Simulation summary

Compound, Symmetry, Functional, Density [g/cm³], Energy above competing phases [meV/atom], Cohesive energy [eV/atom], States at Fermi level [per eV per atom], lab value
LiEu3O4, Pnma, r2SCAN meta-GGA, 7.69, -19, 5.39, 1.25, "density 7.51 g/cm³ (single crystal, X-ray density)"
MnPd₄, #87, r2SCAN meta-GGA, 10.69, 9, 4.22, 0.97, -